DFT results

compound; theory; remark; result
lone W adatom on the Ni-alloyed Cu(100) surface, with Ni in 25% of top-layer sites; RPBE; "not checked against measurements; functionals disagree on its spin; the added element's arrangement is assumed"; lowest hopping diffusion barrier 1.250 eV
isolated Ni adatom on clean anatase TiO2(101); HSE06//r2SCAN+rVV10; "the same calculation in r2SCAN+rVV10 missed its lab check on barriers; the adatom is metastable, as it's lower once it enters or rearranges the surface; it may sink or react before it hops; it lies within the top layers, so is no ordinary adatom; the program warned about an electronic state; assumes that the spin changes freely along the path"; "lowest hopping diffusion barrier 1.097 eV; adatom migration barrier for hopping in the second most favorable direction 1.624 eV"
a single Na adatom on Ni(100); r2SCAN+rVV10; this method missed its lab check on barriers; lowest hopping diffusion barrier 0.068 eV
isolated F adatom on a 1T-HfSe2 monolayer; r2SCAN+rVV10; "this method missed its lab check on barriers; may depend on the cell and k-mesh"; lowest hopping diffusion barrier 0.841 eV
a single Ni adatom on Re(0001); r2SCAN+rVV10; this method missed its lab check on barriers; lowest hopping diffusion barrier 0.334 eV
a single Hf adatom on bare TiC(100); rev-vdW-DF2; the same calculation in r2SCAN+rVV10 missed its lab check on barriers; lowest hopping diffusion barrier 0.542 eV
isolated W atom adsorbed on Ru(0001) covered by two pseudomorphic Cu overlayers; r2SCAN+rVV10; "not checked against measurements; the adatom is metastable, as it's lower once it enters or rearranges the surface; it's partly embedded in the top layer; functionals disagree on its spin; the added element's arrangement is assumed"; "lowest hopping diffusion barrier 0.349 eV; activation barrier for atomic exchange between the adatom and the surface layer 0.180 eV"
single Zr adatom on bare CoSi2(111), ending in a Si-Co-Si trilayer; RPBE; the same calculation in r2SCAN+rVV10 missed its lab check on barriers; lowest hopping diffusion barrier 1.559 eV
isolated Pb adatom on a 1T-HfS2 monolayer; rev-vdW-DF2; the same calculation in r2SCAN+rVV10 missed its lab check on barriers; lowest hopping diffusion barrier 0.355 eV
a single Bi adatom on Ag(100); RPBE; the same calculation in r2SCAN+rVV10 missed its lab check on barriers; "lowest hopping diffusion barrier 0.610 eV; activation barrier for atomic exchange between the adatom and the surface layer 0.579 eV"
a single Au adatom on W(211); r2SCAN+rVV10; "this method missed its lab check on barriers; the program warned about an electronic state; the slab's magnetism may be an artefact"; "lowest hopping diffusion barrier 0.310 eV; adatom migration barrier for hopping in the second most favorable direction 0.460 eV"
a single Cr adatom on bare AlN(10-10); r2SCAN+rVV10; "this method missed its lab check on barriers; assumes that the spin changes freely along the path"; "lowest hopping diffusion barrier 0.229 eV; adatom migration barrier for hopping in the second most favorable direction 0.994 eV"
isolated Ge adatom on NH-terminated TiN(111) (1 ML NH on the sites of the next N layer); RPBE; "the same calculation in r2SCAN+rVV10 missed its lab check on barriers; an idealized termination"; lowest hopping diffusion barrier 0.536 eV
Pt single adatom on one-layer WS2, 3% biaxial stretch; HSE06//r2SCAN+rVV10; the same calculation in r2SCAN+rVV10 missed its lab check on barriers; lowest hopping diffusion barrier 0.611 eV
Si adatom on Ir(110); RPBE; the same calculation in r2SCAN+rVV10 missed its lab check on barriers; "lowest hopping diffusion barrier 0.285 eV; adatom migration barrier for hopping in the second most favorable direction 0.979 eV; activation barrier for atomic exchange between the adatom and the surface layer 0.922 eV"
single antimony adatom on a bare NiAl(110) surface; r2SCAN+rVV10; this method missed its lab check on barriers; "lowest hopping diffusion barrier 0.545 eV; adatom migration barrier for hopping in the second most favorable direction 0.610 eV"
isolated Co_ad on Pt(111) with a 1/4 ML I adlayer; DFT (PBEsol); "not checked against measurements; the adatom is metastable, as it's lower once it enters or rearranges the surface; it may sink or react before it hops; the added element's arrangement is assumed"; lowest hopping diffusion barrier 0.488 eV
single nickel adatom on a bare TaC(100) surface; r2SCAN+rVV10; this method missed its lab check on barriers; lowest hopping diffusion barrier 0.247 eV
a single Ni adatom on Au(111) under 1.5% of biaxial compression; RPBE; not checked against measurements; lowest hopping diffusion barrier 0.098 eV
Ta single adatom on one-layer WSe2, 1.5% biaxial stretch; HSE06//r2SCAN+rVV10; "the same calculation in r2SCAN+rVV10 missed its lab check on barriers; the adatom is metastable, as it's lower once it enters or rearranges the surface; it may sink or react before it hops"; lowest hopping diffusion barrier 0.631 eV
lone Mo adatom on the Ag-alloyed Al(111) surface, with Ag in 25% of top-layer sites; r2SCAN+rVV10 in VASP; "not checked against measurements; the adatom is metastable, as it's lower once it enters or rearranges the surface; functionals disagree on its spin; the added element's arrangement is assumed"; lowest hopping diffusion barrier 0.426 eV
a single Ti adatom on monolayer 1T-ZrS2; HSE06//r2SCAN+rVV10; "the same calculation in r2SCAN+rVV10 missed its lab check on barriers; the program warned about an electronic state; may depend on the cell and k-mesh"; lowest hopping diffusion barrier 1.019 eV